DFT results

Ga<sub>4</sub>P<sub>3</sub>Sb in Cm, (010) face, 5.9 Å thick
functional: HSE06
surface energy: 0.73 J/m²